Simulation summary

PBEsol on HSE06 geometries predicts that F on the C site adjacent to vanadium on the Si site in 4H-SiC (4H polytype, charge state +3, spin-1/2, kk configuration with the C and Si sites both quasi-cubic, near-C1 symmetry) has a combined contribution of all carbon atoms to the net spin magnetisation of 0.07 electrons, a combined contribution of all fluorine atoms to the net spin magnetisation of 0.01 electrons, a combined contribution of all silicon atoms to the net spin magnetisation of 0.09 electrons and a combined contribution of all vanadium atoms to the net spin magnetisation of 0.82 electrons.
B2GP-PLYP-D3(BJ)//ωB97X-D3(BJ) predicts that the gas-phase dissociative ionization e⁻ + CoCp(CO)(CNMe) → CoCp(CO) + CNMe⁺ + 2 e⁻ (CNMe: methyl isocyanide) (remark: not checked against measurements; the double hybrid and the other functionals disagree) has a thermodynamic threshold (T = 0 K) of 13.76 eV.